Simulation summary

Crystal, Space group, Case, Functional, Remark, Result
gaseous Ir(SiH3)(CO)3⁻, -, "doublet, anion of: tricarbonyl(silyl)iridium", ωB97X-D3(BJ), -, ZPE 1.339 eV
YPdSi, "Pmmn, #59", "r2SCAN cell and atomic positions, with b > c > a", r²SCAN + SOC, -, ballistic conductance per unit area across the (001) plane 0.198 ×10¹⁵ S/m²; ballistic conductance per unit area across the (100) plane 0.382 ×10¹⁵ S/m²; ballistic conductance per unit area across the (010) plane 0.261 ×10¹⁵ S/m²; ballistic conductance per unit area across the (110) plane 0.369 ×10¹⁵ S/m²; ballistic conductance per unit area across the (101) plane 0.345 ×10¹⁵ S/m²; ballistic conductance per unit area across the (011) plane 0.234 ×10¹⁵ S/m²
initial complex formed between WOF4 and SiH2 in the gas phase en route to the insertion product WO(SiH2F)F3, -, in the singlet electronic state, PW6B95-D3(BJ)//ωB97X-D3(BJ), not checked against measurements, enthalpy at 298 K with respect to the infinitely separated reactants -39.7 kJ mol⁻¹
pristine Cu(111), -, "reaction [C6H13S]* + Ru(EtCp)2 → EtCp* + [C6H13S]Ru(EtCp) (Ru(EtCp)2 = bis(ethylcyclopentadienyl)ruthenium) at a full inhibitor layer of hexanethiol (bound by HexSH → C6H13S* + ½ H2; 6.1 per nm²), less one molecule per cell,, 1.48 nm² of surface per supercell", optB88-vdW//r²SCAN+rVV10, "not checked against measurements; a lower path may exist; an inhibitor lifts off the surface, over an unknown barrier; from a constrained structure, not a true saddle", ΔE‡ relative to the separated reactants 5.54 eV; activation energy E_a referenced to the adsorbed state 6.40 eV
PtAg3, "Pm-3m, #221", -, RPBE + Boltzmann transport with electron-phonon scattering, the same calculation in r2SCAN missed its lab check on Hall coefficients for a constant mean free path, "normal Hall coefficient at 295 K (low field, negative for n-type conduction) -0.839 ×10⁻¹⁰ m³/C; lattice-scattering-limited Hall mobility at 295 K 27 cm2/V·s"
"amorphous mixed oxide of indium, gallium and zinc in the atomic proportions 5:1:3", -, "O atom (bonded to 2 In and 2 Zn; 2.52 Å from the defect) at an O vacancy (charge 0; the missing O was bonded to 2 In and 2 Zn; nearest metals In at 1.4 Å, Zn at 1.8 Å, Zn at 2.6 Å, In at 2.6 Å and Zn at 3.1 Å)", DFT (r2SCAN), not checked against measurements; a learned potential made the glass; with the core hole its sign may differ, "O 1s binding energy shift without final-state effects, relative to the O average in the defect-free film 0.10 eV; initial-state ΔBE(O 1s) vs. the same atom without the defect 0.15 eV"
amorphous In-Zn-O with In:Zn = 1:3, -, "In atom (bonded to 6 O; 3.59 Å from the defect) at an O vacancy holding two H (charge +2; as one H on metal and a hydroxyl; the missing O was bonded to 1 In and 3 Zn; nearest metals Zn at 2.0 Å, Zn at 2.3 Å, Zn at 2.4 Å, In at 2.4 Å and Zn at 3.2 Å)", HSE06 on r²SCAN geometries, "such values missed their lab check, which had only other elements; a learned potential made the glass; the sign means little, as η is near 1", ¹¹⁵In quadrupole coupling C_Q (eQV_zz/h) -113 MHz
gaseous PH2(OSiMe3), -, name: (trimethylsiloxy)phosphine, ωB97M-V without VV10//ωB97X-D3(BJ), -, electric dipole moment 1.77 D